| formula | space group | case | theory | remark | result |
|---|---|---|---|---|---|
| cubic O3Y2 | Ia-3 | substitutional nitrogen impurity at the oxygen site next to a substitutional nitrogen impurity at the oxygen site (NO–NO), charge +1, spin 1/2, about C2 symmetry, nucleus: O with 4 Y at 2.23 to 2.35 Å, 3.52 Å from the atom with the most spin, mean of 2 alike | HSE | - | isotropic ¹⁷O hyperfine coupling a -0.27 MHz; axial ¹⁷O hyperfine coupling b (A∥ = a + 2b) -0.26 MHz; quadrupole coupling eQVzz/h of ¹⁷O 0.78 MHz; field-gradient asymmetry η 0.21; net spin on the atom (in its Voronoi cell) 0.002 electrons; net p spin on the atom (in its PAW sphere) 0.001 electrons |
| HfO2 | Pca21 | substitutional scandium impurity at the hafnium site next to a missing oxygen atom (ScHf–VO), charge +2, spin 1/2, on the O site with 3 Hf at a mean 2.10 Å, about C1 symmetry, nucleus: O with 2 Hf at 2.06 to 2.18 Å and 1 Sc at 2.09 Å, 2.73 Å from the atom with the most spin | r2SCAN on HSE06 geometries | the electron may be partly the host's own; in a test radical the isotropic part was over 25% off the all-electron value | isotropic ¹⁷O hyperfine coupling a -4.78 MHz; axial ¹⁷O hyperfine coupling b (A∥ = a + 2b) -5.08 MHz |
| rutile O2Ti | - | substitutional osmium impurity at the titanium site (OsTi), charge 0, spin 1, about D2h symmetry, nucleus: O with 3 Ti at 1.95 to 1.97 Å, 4.08 Å from the atom with the most spin, mean of 8 alike | DD-PBE0 on HSE06 geometries | - | isotropic ¹⁷O hyperfine coupling a -0.24 MHz; axial ¹⁷O hyperfine coupling b (A∥ = a + 2b) -0.31 MHz; quadrupole coupling eQVzz/h of ¹⁷O 1.45 MHz; net spin on the atom (in its Voronoi cell) 0.003 electrons |
| monoclinic O2Zr | - | substitutional magnesium impurity at the zirconium site next to a hydrogen interstitial defect (Mg_Zr–H_i), charge 0, spin 1/2, about C1 symmetry, nucleus: O with 1 H at 1.74 Å, 2 Zr at 2.07 to 2.12 Å and 1 Mg at 2.11 Å, 2.7 Å from the atom with the most spin | r2SCAN on HSE06 geometries | this charge is never the stable one; in a test radical the isotropic part was over 25% off the all-electron value | isotropic ¹⁷O hyperfine coupling a -9.60 MHz; axial ¹⁷O hyperfine coupling b (A∥ = a + 2b) -7.08 MHz |
| HfO4Si | I41/amd | substitutional titanium impurity at the hafnium site next to a hydrogen interstitial defect (Ti_Hf–H_i), charge 0, spin 1/2, about C1 symmetry, nucleus: O with 1 Si at 1.62 Å, 1 Hf at 2.11 Å and 1 Ti at 2.17 Å, 2.17 Å from the atom with the most spin | PBEsol on HSE06 geometries | - | isotropic ¹⁷O hyperfine coupling a 2.36 MHz; axial ¹⁷O hyperfine coupling b (A∥ = a + 2b) -0.77 MHz; net spin on the atom (in its Voronoi cell) 0.000 electrons |
| B1 MgO | - | substitutional scandium impurity at the magnesium site next to a substitutional scandium impurity at the magnesium site (ScMg–ScMg), charge 0, spin 1, about D2h symmetry, nucleus: O with 4 Mg at 2.00 to 2.15 Å and 2 Sc at 2.17 Å, 2.17 Å from the atom with the most spin, mean of 2 alike | DD-PBE0 on HSE06 geometries | - | isotropic ¹⁷O hyperfine coupling a 1.57 MHz; axial ¹⁷O hyperfine coupling b (A∥ = a + 2b) 2.15 MHz; quadrupole coupling eQVzz/h of ¹⁷O 0.92 MHz; net spin on the atom (in its Voronoi cell) 0.079 electrons |
| ordered Hf0.5Zr0.5O2 | Pc | substitutional tungsten impurity at the hafnium site next to a substitutional yttrium impurity at the hafnium site (WHf–YHf), polar orthorhombic phase, Hf and Zr in alternate (001) planes, charge -1, spin 1, about C1 symmetry, nucleus: O with 1 W at 2.10 Å, 2 Zr at 2.17 to 2.25 Å and 1 Hf at 2.23 Å, 2.1 Å from the atom with the most spin | r2SCAN on HSE06 geometries | in a test radical the isotropic part was over 25% off the all-electron value | isotropic ¹⁷O hyperfine coupling a -2.30 MHz; axial ¹⁷O hyperfine coupling b (A∥ = a + 2b) 1.68 MHz |
| wurtzite OZn | P63mc | substitutional osmium impurity at the zinc site (OsZn), charge +3, spin 1/2, about Cs symmetry, nucleus: O with 1 Os at 2.02 Å and 3 Zn at 2.06 to 2.08 Å, 2.02 Å from the atom with the most spin | DD-PBE0 on HSE06 geometries | - | isotropic ¹⁷O hyperfine coupling a -3.94 MHz; axial ¹⁷O hyperfine coupling b (A∥ = a + 2b) -9.61 MHz; quadrupole coupling eQVzz/h of ¹⁷O -3.92 MHz; net spin on the atom (in its Voronoi cell) 0.055 electrons |
| α-Al2O3 | - | ruthenium interstitial defect (Ru_i), charge -1, spin 1/2, about C1 symmetry, nucleus: O with 4 Al at 1.88 to 2.11 Å and 1 Ru at 2.52 Å, 2.52 Å from the atom with the most spin | DD-PBE0 on HSE06 geometries | this charge is never the stable one | isotropic ¹⁷O hyperfine coupling a -31.5 MHz; axial ¹⁷O hyperfine coupling b (A∥ = a + 2b) -3.77 MHz; quadrupole coupling eQVzz/h of ¹⁷O 2.44 MHz; net spin on the atom (in its Voronoi cell) 0.030 electrons |
| hexagonal La2O3 | P-3m1 | substitutional germanium impurity at the lanthanum site next to a missing oxygen atom (GeLa–VO), charge 0, spin 1/2, on the O site with 4 La at a mean 2.39 Å, about Cs symmetry, nucleus: O with 5 La at 2.40 to 2.85 Å, 3.19 Å from the atom with the most spin | r2SCAN on HSE06 geometries | this charge is never the stable one; in a test radical the isotropic part was over 25% off the all-electron value | isotropic ¹⁷O hyperfine coupling a -16.1 MHz; axial ¹⁷O hyperfine coupling b (A∥ = a + 2b) -3.63 MHz |
| β-Ga2O3 | C2/m | Be on Ga's site next to a vacancy of O, charge 0, spin 1/2, on the Ga site with 4 O at a mean 1.84 Å and the O site with 3 Ga at a mean 1.91 Å, about Cs symmetry, nucleus: O with 3 Ga at 1.83 to 1.93 Å, 1.93 Å from the atom with the most spin, mean of 2 alike | HSE | this charge is never the stable one | isotropic ¹⁷O hyperfine coupling a -57.7 MHz; axial ¹⁷O hyperfine coupling b (A∥ = a + 2b) -3.36 MHz; quadrupole coupling eQVzz/h of ¹⁷O 6.85 MHz; field-gradient asymmetry η 0.15; net spin on the atom (in its Voronoi cell) 0.033 electrons; net s spin on the atom (in its PAW sphere) 0.006 electrons |
| antiferrodistortive O3SrTi | - | substitutional aluminum impurity at the titanium site next to a substitutional fluorine impurity at the oxygen site (AlTi–FO), charge +1, spin 1/2, on the O site with 4 Sr and 2 Ti at a mean 2.49 Å, about C1 symmetry, nucleus: O with 2 Ti at 1.94 to 1.99 Å and 3 Sr at 2.62 to 2.83 Å, 2.83 Å from the atom with the most spin | HSE | some of the distortion may be the host's own | isotropic ¹⁷O hyperfine coupling a -6.00 MHz; axial ¹⁷O hyperfine coupling b (A∥ = a + 2b) -5.48 MHz; quadrupole coupling eQVzz/h of ¹⁷O -1.37 MHz; field-gradient asymmetry η 0.68; net spin on the atom (in its Voronoi cell) 0.031 electrons; net s spin on the atom (in its PAW sphere) 0.001 electrons |
| tetragonal GeO2 | - | substitutional gallium impurity at the germanium site next to a missing oxygen atom (GaGe–VO), charge 0, spin 1/2, about Cs symmetry, nucleus: O with 2 Ge at 1.86 to 1.88 Å and 1 Ga at 1.89 Å, 1.86 Å from the atom with the most spin | PBEsol on HSE06 geometries | this charge is never the stable one | isotropic ¹⁷O hyperfine coupling a -119 MHz; axial ¹⁷O hyperfine coupling b (A∥ = a + 2b) -10.3 MHz; quadrupole coupling eQVzz/h of ¹⁷O 8.03 MHz; net spin on the atom (in its Voronoi cell) 0.077 electrons |
| rutile O2Sn | P42/mnm | substitutional chromium impurity at the tin site (CrSn), charge 0, spin 1, about D2h symmetry, nucleus: O with 3 Sn at 2.05 to 2.06 Å, 3.63 Å from the atom with the most spin, mean of 4 alike | HSE | - | isotropic ¹⁷O hyperfine coupling a -0.24 MHz; axial ¹⁷O hyperfine coupling b (A∥ = a + 2b) -0.17 MHz; quadrupole coupling eQVzz/h of ¹⁷O 6.74 MHz; field-gradient asymmetry η 0.13; net spin on the atom (in its Voronoi cell) 0.000 electrons |
| alpha-quartz O2Si | P3221 | substitutional carbon impurity at the oxygen site next to a copper interstitial defect (C_O–Cu_i), charge +2, spin 1/2, about C1 symmetry, nucleus: O with 2 Si at 1.58 to 1.64 Å, 2.81 Å from the atom with the most spin | DD-PBE0 on HSE06 geometries | may be spin-contaminated | isotropic ¹⁷O hyperfine coupling a -10.9 MHz; axial ¹⁷O hyperfine coupling b (A∥ = a + 2b) -6.00 MHz; quadrupole coupling eQVzz/h of ¹⁷O -5.40 MHz; net spin on the atom (in its Voronoi cell) 0.035 electrons |
| bixbyite In2O3 | - | substitutional osmium impurity at the indium site (OsIn), charge +1, spin 1, on the In site with 6 O at a mean 2.18 Å, about Ci symmetry, nucleus: O with 1 Os at 2.05 Å and 3 In at 2.19 to 2.26 Å, 2.05 Å from the atom with the most spin, mean of 2 alike | r2SCAN on HSE06 geometries | in a test radical the isotropic part was over 25% off the all-electron value | isotropic ¹⁷O hyperfine coupling a -1.35 MHz; axial ¹⁷O hyperfine coupling b (A∥ = a + 2b) -2.37 MHz |